First-principles data

Calculations on substitutional Bi on the P site (Bi_P) in ZB InP (neutral) with r²SCAN + T-matrix and Boltzmann transport (remark: this method missed its lab check) yield a defect concentration n_d that lowers κ_L by 10% at 300 K of 7.9e+17 cm⁻³ and a defect concentration n_d that lowers κ_L by 50% at 300 K of 2.9e+19 cm⁻³.
Calculations on substitutional Ca on the Si site (Ca_Si) in 3C-SiC (charge -1, 1 unpaired electron, no free-carrier scattering) with r²SCAN + T-matrix and Boltzmann transport (remark: this method missed its lab check on dopants that give free carriers; the defect's scattering is probably a little low; leaves out scattering by the defect's spin or reorientation; may not be converged in the phonon mesh) yield a defect concentration n_d that lowers κ_L by 10% at 300 K of 2.5e+18 cm⁻³ and a defect concentration n_d that lowers κ_L by 50% at 300 K of 6.6e+19 cm⁻³.
With HSE06 (partly with r²SCAN force constants) + T-matrix and Boltzmann transport, we obtain for S on a lattice site (S_C) in diamond (C) (charge +2, no free-carrier scattering) (remark: the same calculation in r2SCAN missed its lab check on dopants that give free carriers; from a small supercell, whose images affect the defect strongly) a defect concentration n_d that lowers κ_L by 10% at 300 K of 3.1e+18 cm⁻³ and a defect concentration n_d that lowers κ_L by 50% at 300 K of 5.7e+19 cm⁻³.
Calculations on Sn on Al's site in alpha-Al2O3 [R-3c] (charge -1, no free-carrier scattering, averaged over directions) with PBEsol (partly with r²SCAN force constants) + T-matrix and Boltzmann transport (remark: the same calculation in r2SCAN missed its lab check on dopants that give free carriers; the defect's scattering is probably a little low; may not be converged in the phonon mesh) yield a defect concentration n_d that lowers κ_L by 10% at 300 K of 1.6e+19 cm⁻³ and a defect concentration n_d that lowers κ_L by 50% at 300 K of 2.8e+20 cm⁻³.
Calculations on Be on Zn's site in ZnInGaO4 [R3m] (ordered model, neutral, averaged over directions) with r²SCAN + T-matrix and Boltzmann transport (remark: this method missed its lab check; the real, disordered material conducts heat much less well) yield a defect concentration n_d that lowers κ_L by 10% at 300 K of 1e+20 cm⁻³.
Calculations on an interstitial Al atom (Al_i) in BN [F-43m] (charge +3, no free-carrier scattering) with HSE06 (partly with r²SCAN force constants) + T-matrix and Boltzmann transport (remark: the same calculation in r2SCAN missed its lab check on dopants that give free carriers; the defect's scattering is probably a little low) yield a defect concentration n_d that lowers κ_L by 10% at 300 K of 2.4e+18 cm⁻³ and a defect concentration n_d that lowers κ_L by 50% at 300 K of 3.6e+19 cm⁻³.
Calculations on substitutional C on the Mg site (C_Mg) in rocksalt MgO (charge +2, C relaxed off the site, no free-carrier scattering) with r²SCAN + T-matrix and Boltzmann transport (remark: this method missed its lab check on dopants that give free carriers; the defect's scattering is probably a little low) yield a defect concentration n_d that lowers κ_L by 10% at 300 K of 1.8e+19 cm⁻³ and a defect concentration n_d that lowers κ_L by 50% at 300 K of 2.5e+20 cm⁻³.
Calculations on an erbium-on-indium substitution in bixbyite indium oxide [Ia-3] (In site with C2 symmetry, neutral charge state) with HSE06 (partly with r²SCAN force constants) + T-matrix and Boltzmann transport (remark: the same calculation in r2SCAN missed its lab check) yield a defect concentration n_d that lowers κ_L by 10% at 300 K of 3e+20 cm⁻³.
Calculations on substitutional Ca on the Sn site (Ca_Sn) in rutile SnO2 (charge -2, no free-carrier scattering, averaged over directions) with HSE06 (partly with r²SCAN force constants) + T-matrix and Boltzmann transport (remark: the same calculation in r2SCAN missed its lab check on dopants that give free carriers; the defect's scattering is probably a little low) yield a defect concentration n_d that lowers κ_L by 10% at 300 K of 4.1e+19 cm⁻³ and a defect concentration n_d that lowers κ_L by 50% at 300 K of 6.3e+20 cm⁻³.
Calculations on substitutional Cl on the N site (Cl_N) in wurtzite GaN [P63mc] (charge +2, no free-carrier scattering, averaged over directions) with r²SCAN + T-matrix and Boltzmann transport (remark: this method missed its lab check on dopants that give free carriers; the defect's scattering is probably a little low) yield a defect concentration n_d that lowers κ_L by 10% at 300 K of 6.5e+18 cm⁻³ and a defect concentration n_d that lowers κ_L by 50% at 300 K of 1e+20 cm⁻³.
Calculations on Hf on Al's site in wurtzite AlN [P63mc] (charge +1, no free-carrier scattering, averaged over directions) with r²SCAN + T-matrix and Boltzmann transport (remark: this method missed its lab check on dopants that give free carriers; the defect's scattering is probably a little low) yield a defect concentration n_d that lowers κ_L by 10% at 300 K of 1.4e+18 cm⁻³ and a defect concentration n_d that lowers κ_L by 50% at 300 K of 3.6e+19 cm⁻³.
Calculations on Cu on a lattice site (Cu_Ge) in diamond-cubic Ge [Fd-3m] (charge -3, no free-carrier scattering) with r²SCAN + T-matrix and Boltzmann transport (remark: this method missed its lab check on dopants that give free carriers; sensitive to a small gap between the defect's levels) yield a defect concentration n_d that lowers κ_L by 10% at 300 K of 1.5e+19 cm⁻³ and a defect concentration n_d that lowers κ_L by 50% at 300 K of 2.6e+20 cm⁻³.
With HSE06 (partly with r²SCAN force constants) + T-matrix and Boltzmann transport, we obtain for substitutional Zr on the Hf site (Zr_Hf) in m-HfO2 (neutral, averaged over directions) (remark: the same calculation in r2SCAN missed its lab check; the host's anharmonic force constants fit less well than usual) a defect concentration n_d that lowers κ_L by 10% at 300 K of 3.7e+20 cm⁻³.
With PBEsol (partly with r²SCAN force constants) + T-matrix and Boltzmann transport, we obtain for Nb on Ge's site in zinc-blende GeSi [F-43m] (ordered model, charge +1, Nb relaxed off the site, no free-carrier scattering) (remark: the same calculation in r2SCAN missed its lab check on dopants that give free carriers; from a small supercell, whose images affect the defect strongly; the real, disordered material conducts heat much less well) a defect concentration n_d that lowers κ_L by 10% at 300 K of 3.7e+18 cm⁻³ and a defect concentration n_d that lowers κ_L by 50% at 300 K of 5.1e+19 cm⁻³.
Calculations on substitutional K on the Ga site (K_Ga) in zincblende GaAs (charge -2, K relaxed off the site, no free-carrier scattering) with r²SCAN + T-matrix and Boltzmann transport (remark: this method missed its lab check on dopants that give free carriers; the defect's scattering is probably a little low; rough, as an atom is too loosely held to be harmonic) yield a defect concentration n_d that lowers κ_L by 10% at 300 K of 2.5e+18 cm⁻³ and a defect concentration n_d that lowers κ_L by 50% at 300 K of 4.3e+19 cm⁻³.
With HSE06 (partly with r²SCAN force constants) + T-matrix and Boltzmann transport, we obtain for substitutional Zn on the Ga site (Zn_Ga) in alpha-Ga2O3 [R-3c] (charge -1, no free-carrier scattering, averaged over directions) (remark: the same calculation in r2SCAN missed its lab check on dopants that give free carriers; the defect's scattering is probably a little low) a defect concentration n_d that lowers κ_L by 10% at 300 K of 5.3e+20 cm⁻³.